When the band of the Mo-Cl stretch of Cl bonded to Mo (one mode per cell) at the reacting site after the step O-MoCl4* + AlEt3 → O-MoEtCl3* + AlEt2Cl (earlier: MoCl5 binds at O-H and loses Cl as HCl) on α-cristobalite SiO2(101) with 4.9 single silanols per nm² (1.6 nm² cell) is calculated with DFT (PBEsol) (remark: another conformer than in r2SCAN+rVV10; the product may have lower forms), the average interatomic distance in the bonds that stretch is 2.248 Å.